## Ti5HfN5 [C2/m]
DFT-r2SCAN results
real part of the dielectric constant at a wavelength of 633 nm: -10
imaginary permittivity ε″ at 633 nm: 18

## Hg2AsCl2 [C2/m]
r²SCAN+rVV10 results
average Bader charge of Hg: 0.53 e
average Bader charge of As: 0.08 e
average Bader charge of Cl: -0.57 e

## C9H10N2O [P-1]
r²SCAN+rVV10 results
E(VB) − E(VB−1): 0.47 eV

## Li2Cr3WO8 [Cc]
r²SCAN+U results
mean W spin moment together with the spin it induces in its surroundings: 1 Bohr magnetons

## Al2MnTe4 [I-42m]
r²SCAN+rVV10 shifted to the HSE06 gap results
ordinary refractive index at 589 nm: 2.92
n (E ∥ c, λ = 589 nm): 2.98

## IrRh3Fe [P2_1/m]
DFT-r2SCAN results
resistivity–mean free path product along the worst axis: 13.6 ×10⁻¹⁶ Ω m²

## La2MgCu3 [P-3m1]
DFT-r2SCAN results
imaginary part of the interband dielectric function at 3 eV: 9.4
imaginary part of the interband dielectric function at 5 eV: 6.8

## Co5YP3 [Cmcm]
DFT-r2SCAN results
plasma energy: 2.23 eV
√⟨v_F²⟩: 2.54 ×10⁵ m/s
product of resistivity and mean free path: 28.0 ×10⁻¹⁶ Ω m²
smallest principal plasma frequency: 1.88 eV
plasma frequency along the direction where it is highest: 2.55 eV
electrical resistivity times electron mean free path (ρ·λ) for transport along the best axis: 21.5 ×10⁻¹⁶ Ω m²

## Au2V3Ti3 [Pmm2]
DFT-r2SCAN results
cell volume per atom: 15.5 A^3/atom

## NbHfSb [Pnma]
DFT-r2SCAN results
σ_abs/V for a small spherical nanoparticle in water at λ = 400–700 nm: 14 μm²/μm³
σ_abs/V for a small spherical nanoparticle in water at λ = 700–1350 nm: 5.1 μm²/μm³

## GaV5Ge2 [I4/mcm]
DFT-r2SCAN results
cell volume per atom: 13.9 A^3/atom

## Os2YbSi2 [I4/mmm]
DFT-r2SCAN results
Vzz at the Si nucleus: 1.75 ×10²¹ V/m²
η of the EFG at Si: 0.01

## Ga5PdLa3O14 [P321]
DFT-r2SCAN results
Ga 4s PDOS per atom integrated over occupied states: 0.5
occupied Ga 4s band center relative to the valence band maximum: -5.51 eV
Ga 4p PDOS per atom integrated over occupied states: 0.7
occupied Ga 4p band center relative to the valence band maximum: -3.38 eV
O 2p PDOS per atom integrated over occupied states: 4.9
occupied O 2p band center relative to the valence band maximum: -2.32 eV

## Pt7Mo [I4/mmm]
DFT-r2SCAN results
minimum Mo–Pt interatomic distance: 2.74 angstrom
shortest Pt–Pt bond length: 2.74 angstrom

## Sr2Pd4ZnSn3 [P-4m2]
DFT-r2SCAN results
plasma energy: 4.53 eV
√⟨v_F²⟩: 5.99 ×10⁵ m/s
product of resistivity and mean free path: 15.3 ×10⁻¹⁶ Ω m²
smallest principal plasma frequency: 3.56 eV
plasma frequency along the direction where it is highest: 4.94 eV
electrical resistivity times electron mean free path (ρ·λ) for transport along the best axis: 12.5 ×10⁻¹⁶ Ω m²

## Sn2Ga3RuSc3 [P-62m]
DFT-r2SCAN results
mean ε2 over 800–2500 nm (interband only, no Drude term): 23

## CrTl3K3Br8 [C2/m]
r²SCAN+U+rVV10 results
size of the spin moment per chromium atom with spin-orbit interaction included: 3.62 Bohr magnetons
total spin moment (SOC included): 4.00 μB per formula unit

## Sn2Pd2Mg5 [Cmce]
DFT-r2SCAN results
plasma energy: 5.13 eV
√⟨v_F²⟩: 7.43 ×10⁵ m/s
product of resistivity and mean free path: 15.7 ×10⁻¹⁶ Ω m²
smallest principal plasma frequency: 3.59 eV
plasma frequency along the direction where it is highest: 5.78 eV
electrical resistivity times electron mean free path (ρ·λ) for transport along the best axis: 13.0 ×10⁻¹⁶ Ω m²

## Al2Ga2Sr [P4/nmm]
DFT-r2SCAN results
real part of the dielectric constant at a wavelength of 633 nm: 10
imaginary permittivity ε″ at 633 nm: 29

## Ru6Ga5Ge [Cmmm]
DFT-r2SCAN results
unscreened Drude plasma energy: 6.62 eV
minimum principal-axis bare plasma energy ħω_p,min: 6.09 eV
energy of the lowest plasmon mode: 1.84 eV
width of the transparency window above the plasmon: 0.00 eV
fraction of incident sunlight absorbed by an opaque specimen: 37 %
daylight transmission at 10 nm thickness: 42 %

## Re6Eu2S11 [R-3c]
DFT-r2SCAN results
Js: 0.44 T

## C10H22Br2N4O2 [P-1]
r²SCAN+rVV10 results
density of states effective mass for electrons: 7.3 m₀
effective density of states for electrons at T = 300 K: 5e+20 cm⁻³
energy separation between the two lowest conduction bands: 0.09 eV
valence-band hole effective mass: 20 m₀
density-of-states mass md* for holes: 15 m₀
effective density of states in the valence band at 300 K: 1.5e+21 cm⁻³

## Al5Co6Mn [Cmmm]
DFT-r2SCAN results
elastic stiffness C44: 153 GPa
elastic stiffness C55: 155 GPa
elastic stiffness C66: 54.1 GPa

## In4Pd [P4/mmm]
DFT-r2SCAN results
heat of formation: -0.26 eV atom⁻¹

## Cs2Se3 [Cmc2_1]
r²SCAN+rVV10 results
average Bader volume per Cs atom: 38.8 Å3
average Bader volume per Se atom: 35.8 Å3

## BiTa3(PO4)6 [R3]
r²SCAN shifted to the HSE06 gap results
ordinary refractive index at 589 nm: 1.79
n (E ∥ c, λ = 589 nm): 1.78

## W2AgYO8 [P-1]
DFT-r2SCAN results
O 2p PDOS per atom integrated over occupied states: 4.8
occupied O 2p band center relative to the valence band maximum: -4.12 eV

## RhCo4Ta [F-43m]
DFT-r2SCAN results
size of the spin moment per tantalum atom with spin-orbit interaction included: 0.35 Bohr magnetons
size of the spin moment per cobalt atom with spin-orbit interaction included: 1.87 Bohr magnetons
size of the spin moment per rhodium atom with spin-orbit interaction included: 0.56 Bohr magnetons
total spin moment (SOC included): 7.11 μB per formula unit

## C36H34O2 [P-1]
r²SCAN + spin-orbit coupling results
spin-orbit-induced spin splitting in the valence band: 0.00 meV
spin-splitting parameter α of the valence band: 0.00 eV Å
conduction band spin-splitting energy: 0.00 meV
spin-splitting coefficient α for conduction electrons: 0.00 eV Å

## Ta3Ca2Ba5O15 [I4/m]
DFT-r2SCAN results
average Bader charge of Ba: 1.60 e
average Bader charge of Ca: 1.57 e
average Bader charge of Ta: 2.96 e
average Bader charge of O: -1.33 e

## LaRuAl4 [Pmma]
DFT-r2SCAN results
elastic stiffness C11: 147 GPa
elastic stiffness C12: 73.4 GPa
elastic stiffness C13: 43.6 GPa
elastic stiffness C22: 172 GPa
elastic stiffness C23: 62.3 GPa
elastic stiffness C33: 136 GPa

## Bi3Pd8Te [Cm]
DFT-r2SCAN results
resistivity–mean free path product along the worst axis: 30.1 ×10⁻¹⁶ Ω m²